compound  space group  case  functional  remark  result
the gas-phase dissociative ionization e⁻ + BF(OH)2 → BF(OH)⁺ + OH + 2 e⁻  -  -  B2GP-PLYP-D3(BJ)//ωB97X-D3(BJ)  not checked against measurements  thermochemical threshold at 0 K 13.88 eV
c-boron arsenide  -  F$_{\mathrm{i}}$ defect, q = -1, n$_{def}$ = 1 × 10²⁰ cm⁻³, no scattering by free carriers  r2SCAN + T-matrix and Boltzmann transport  this method missed its lab check on dopants that give free carriers  phonon thermal conductivity at 200 K 369 W m⁻¹ K⁻¹; phonon thermal conductivity at 400 K 240 W m⁻¹ K⁻¹; phonon thermal conductivity at 600 K 180 W m⁻¹ K⁻¹
clean a-InGaZnO$_4$ slab  -  surface Zn atom (bonded to 3 O, and to Br of the adsorbate; 1.5 Å below the adsorbate-free surface's top heavy atom; one of 2 alike) beside reacted HBr (split into Br (on Zn) and H (on O)), θ = 0.86 nm⁻²  HSE06 ΔSCF on r2SCAN+rVV10 geometries  its lab check passed, but had no case like this; one small patch, and a learned potential made the glass; its calibration, in a metal, may not carry over; other products may be lower  Zn 2p3/2 core-level binding energy (CLBE, from the surface's pre-adsorption vacuum level, aligned to one measured peak) 1027.60 eV
isolated neutral Ni–Re atom pair  -  lowest-lying state found, unrestricted orbitals  scalar-relativistic r2SCAN  -  ⟨S^2⟩ at 0.35 Å separation 0.76; ⟨S^2⟩ at 0.4 Å separation 0.75; ⟨S^2⟩ at 0.45 Å separation 0.76; ⟨S^2⟩ at 0.5 Å separation 3.76; ⟨S^2⟩ at 0.6 Å separation 3.76; ⟨S^2⟩ at 0.7 Å separation 3.81
amorphous indium gallium zinc oxide with an atomic ratio of In:Ga:Zn = 1:3:2  -  Ga atom (bonded to 4 O; 3.78 Å from the defect) at an O vacancy (charge +2; the missing O was bonded to 1 In and 2 Ga; nearest metals Ga at 2.2 Å, In at 2.6 Å, Ga at 3.0 Å, Zn at 3.4 Å and In at 3.5 Å)  r²SCAN  not checked against measurements; a learned potential made the glass; includes a lasting rearrangement of the glass; without the cell's charged background, about 0.2 eV higher per unit of positive charge; with the core hole its sign may differ  initial-state contribution to the Ga 1s binding energy shift from the average over Ga atoms in the defect-free film -0.11 eV; change in the atom's initial-state Ga 1s binding energy on introducing the defect -0.24 eV
reaction Rh(hfac)* + O* → Rh(CF3C(O)CC(CF3)O)* + OH* on Rh(111)  -  hfac: hexafluoroacetylacetonate  rev-vdW-DF2  -  d(C–H) at the transition state for the bond being cleaved 1.58 Å; hydrogen-oxygen distance in the activated complex (bond being formed) 1.13 Å; magnitude of the imaginary frequency at the transition state in the rigid-slab approximation 970 1/cm; q$_{Bader}$(ads) at the TS -1.15 e; change in forward activation energy on including zero-point energy -0.16 eV
appearance of H⁺ from gaseous GaH(NH$_2$)$_2$ under electron impact (co-products: Ga(NH$_2$)$_2$ + 2 e⁻)  -  -  ωB97M-V//ωB97X-D3(BJ)  not checked against measurements  thermochemical threshold at 0 K 17.01 eV
Y/1H-MoS$_2$ free-standing monolayer with a four-S vacancy cluster made of two adjacent empty columns (one Y atom)  -  -  RPBE on r2SCAN+rVV10 geometries  the same calculation in r2SCAN+rVV10 missed its lab check  energy of the transition state for crossing the sheet, with the free atom as zero -1.73 eV; ΔE$_{TS}$ for passing through the sheet (ref. adatom on pristine sheet) 0.07 eV
vitreous Si$_2$N$_2$O  -  reaction Si-N + NH3 → Si-NH2 + H-N of one molecule with one Si-N bond, at one 1.87 Å bond picked for a low product, with the attacked Si bonded to 1 O and 3 N, and the leaving N to 3 Si at angles of 89° and 153° to the bond, before the molecule comes  r2SCAN+rVV10  a learned potential made the glass  Bader charge on the attacked Si atom 3.10 e; q$_{Bader}$(leaving N) -2.27 e
rutile stannic oxide  P4$_2$/mnm  Au$_{\mathrm{Sn}}$ defect  HSE  spin-orbit coupling matters here, and is left out; less sure for a partly filled d or f shell; a lower state may be missing; the host's gap may be too narrow  (0/+) charge transition level above the VBM 1.87 eV; (0/+) charge transition level below the CBM 0.99 eV; (-/0) charge transition level above the VBM 2.57 eV; (-/0) charge transition level below the CBM 0.30 eV
the gas-phase dissociative ionization e⁻ + SnMe2I2 → SnMeI2 + CH3⁺ + 2 e⁻  -  -  CCSD(T)//ωB97X-D3(BJ)  not checked against measurements  thermochemical threshold at 0 K 12.62 eV
single Cu atom on suspended graphene with a hexavacancy (one C6 ring missing) whose 6 rim atoms are each saturated with one H  -  -  HSE06+rVV10 on r2SCAN+rVV10 geometries  the same calculation in r2SCAN+rVV10 missed its lab check  binding strength at the deepest site, measured from the isolated atom (positive if bound) 0.56 eV; energy of the most strongly bound site measured from the adatom state on the pristine sheet -0.31 eV
initially clean Al(110) after adsorption of 8.9 Cl atoms per nm²  -  removal of one surface atom as AlCl2(g), simulation cell with a 0.90 nm² cross-section parallel to the surface  RPBE//r2SCAN+rVV10  not checked against measurements; a rebuilt layer, which a real surface needn't reach; an upper bound  E$_{removal}$ (easiest site found, any ligands from the surface) 1.87 eV
H/Si$_{0.5}$Ge$_{0.5}$(100)-(2×1) at a coverage of one H on each dimer atom  -  etch step (*Ge)2(*GeH)Si(OH) + H2O(g) + H2O(g) → (*Ge)(*GeH)Si(OH)2 + *GeH + H2O(g) (H2O breaking the Si-Ge back bond, with a second H2O as the proton's relay), Si site with initial bond lengths Si-O 1.66 Å and Si-Ge 2.39, 2.39, 2.46 Å, breaking the 2.39 Å bond, 1.22 nm² cell  rev-vdW-DF2//r2SCAN+rVV10  not checked against measurements; one random arrangement of the alloy  simultaneous adsorption energy of both reactant molecules (below zero when bound) -0.91 eV; reaction energy from separated reactants to separated products -0.28 eV; E(separated products) − E(separated reactants) at the best site found -0.34 eV; energy of the adsorbed products relative to the separated reactants -0.66 eV; desorption energy of the gas-phase product 0.37 eV
elementary step Al(CH$_3$)ClF* → AlClF* + CH$_3$* on IrAl(110) with mixed Al/Ir termination  -  -  RPBE//rev-vdW-DF2  an earlier saddle may be higher  activation barrier relative to the adsorbed reactant 0.33 eV; transition-state energy relative to the gas-phase reactant -0.82 eV
bixbyite In2O3  Ia-3  Sc on In's site, in its lowest form at each charge  HSEsol  not checked against measurements  charge-state +1 relaxation volume, Fermi level pinned to the valence band edge -0.8 Å^3; trace of the relaxation volume tensor for q = +1, E$_F$ at the CBM 4.8 Å^3